DFT results

| formula | space group | system | theory | result | measured |
|---|---|---|---|---|---|
| Pt1 Se2 | Pbca, No. 61 | - | r2SCAN+rVV10 shifted to the HSE06 gap | index of refraction for a-polarized light (589 nm) 4.16; refractive index nb at 589 nm 4.12; nc(589 nm) 3.22 | - |
| Mo6Fe3NiN2 | P21 | - | r²SCAN | total magnetic moment per atom 0.66 μB per atom | - |
| Mn2TeO6 | P42/mnm | - | r2SCAN+U | atomic volume 11.0 Å^3/atom | - |
| Rh2IrAu | P4/mmm | 193Ir Mössbauer spectrum | r²SCAN | Ir Mössbauer shift δ (w.r.t. Ir metal) 0.58 mm/s | - |
| Cu3ZrS4 | Amm2 | - | r²SCAN | shortest Cu–S distance 2.24 Å; shortest Zr–S distance 2.51 Å | - |
| K4 S14 Ti3 | C2/c, No. 15 | - | r²SCAN | formation energy -1.16 eV atom⁻¹ | - |
| Mo1 O4 Tl2 | C2, No. 5 | - | r²SCAN | second-order elastic constant C44 10.9 GPa; second-order elastic constant C55 10.5 GPa; second-order elastic constant C66 8.7 GPa; second-order elastic constant C15 -1.3 GPa; second-order elastic constant C25 -1.0 GPa; second-order elastic constant C35 -3.4 GPa | - |
| Ag3 Ba2 In4 Mg1 | P-4m2, No. 115 | - | r²SCAN | atomic volume 27.5 Å^3/atom | - |
| Ba1 In1 O1 Sr2 | P4/mmm, No. 123 | - | r2SCAN+rVV10 | shortest Sr–O distance 2.59 Å; shortest Ba–O distance 2.75 Å; shortest Ba–In distance 3.66 Å | - |
| Al1 C1 Co2 Mn1 | P4/mmm, No. 123 | - | r²SCAN | atomic volume 10.6 Å^3/atom | - |
| La1 Mg1 Zr2 | P4mm, No. 99 | - | r²SCAN | first-neighbor distance r(Zr–Zr) 3.14 Å; first-neighbor distance r(La–La) 3.26 Å; first-neighbor distance r(Mg–Mg) 3.26 Å | - |
| H4 N2 Sr1 | I4_1/amd, No. 141 | - | r²SCAN | calculated density 2.41 g/cc | density = 2.45 g/cm³ (anatase type, pycnometry) |
| Br6 Hf1 V1 | P-31m, No. 162 | - | HSE | largest unsigned sphere-projected magnetic moment among vanadium sites 2.50 μB | - |
| F4 Fe1 Ni1 | Pnc2, No. 30 | - | r2SCAN+U | ⟨q_Bader⟩(Ni) 1.51 e; ⟨q_Bader⟩(Fe) 1.61 e; ⟨q_Bader⟩(F) -0.78 e | - |
| Ca3 Pt1 Sn5 | P-62m, No. 189 | - | r²SCAN | L* value 80; a* value 1; CIE b* 0.00; C* value in CIELAB color space 1 | - |
| Cs1 Mg1 Pb1 Rb1 | P2_1/m, No. 11 | - | r²SCAN | mean Bader basin volume V_Bader of Cs 46.9 Å3; mean Bader basin volume V_Bader of Rb 35.8 Å3; mean Bader basin volume V_Bader of Mg 22.3 Å3; mean Bader basin volume V_Bader of Pb 81.3 Å3 | - |